DFT results

Crystal & Space group & Case & Functional & Result \\
\hline
monoclinic YBiO4 & P2/c & - & r2SCAN & calculated density 7.62 g/cm³; formation energy with respect to competing phases -8 meV atom⁻¹; cohesive energy 5.17 eV per atom \\
YAgBi2 & P4/nmm & (112) surface & r2SCAN & work function φ 4.26 eV \\
CsErZnTe3 & Cmcm & (010) surface & r2SCAN & surface formation energy 0.20 J m-2 \\
Ba7SnW16O48 & Cm & - & r2SCAN+U & cell volume per atom 15.6 A^3/atom \\